Computed values

cubic barium fluoride [Fm$\bar{3}$m]; DFT-PBEsol; formation energy -3.87 eV atom⁻¹; vs measured: formation enthalpy -1204 kJ/mol (298 K)
InGaAlP3 [Cm]; PET-MAD-S 1.6 (machine-learned potential); formation energy -0.53 eV atom⁻¹
Ga$_{2}$AlAs$_{3}$ [Cc]; DFT-PBE; formation energy -0.39 eV atom⁻¹
WReCo$_{2}$P$_{2}$ [Pmn2$_{1}$]; DFT (LDA) (remark: doubtful: it includes the strain energy of another functional's geometry); formation energy -0.52 eV atom⁻¹
Sn$_{2}$PbSi$_{5}$ [P$\bar{4}$2m]; DFT-PBEsol; formation energy 0.22 eV atom⁻¹
ZrSiC2 [R3m]; SevenNet-l3i5 (machine-learned potential); formation energy 0.08 eV atom⁻¹
Na$_{6}$BiAs [P4/mmm]; DFT-PBEsol; formation energy -0.36 eV atom⁻¹
LiCaHfNbO$_{6}$ [F$\bar{4}$3m]; DFT-PBEsol; formation energy -2.95 eV atom⁻¹
CoCuC2 [Amm2]; DFT-PBE; formation energy 0.73 eV atom⁻¹
WZrSTe3 [P3m1]; DFT-PBE (remark: doubtful: it includes the strain energy of another functional's geometry); formation energy -0.53 eV atom⁻¹
In4AlP4As [Imm2]; DFT-PBEsol; formation energy -0.25 eV atom⁻¹
ScAlN$_{2}$ [P3m1]; PET-OMat-S+D3(BJ) (machine-learned potential); formation energy -1.59 eV atom⁻¹
Tl$_{2}$PdCl$_{4}$ [P4/mmm]; DFT-PBE; formation energy -0.86 eV atom⁻¹
Sn$_{5}$Si$_{7}$ [Cm]; DFT-PBE (remark: doubtful: it includes the strain energy of another functional's geometry); formation energy 0.16 eV atom⁻¹
ScInN$_{2}$ [P3m1]; rSCAN (remark: doubtful: it includes the strain energy of another functional's geometry); formation energy -0.99 eV atom⁻¹
Ba$_{4}$PbZr$_{5}$O$_{15}$ [Cmmm]; BLYP (remark: doubtful: it includes the strain energy of another functional's geometry); formation energy -3.36 eV atom⁻¹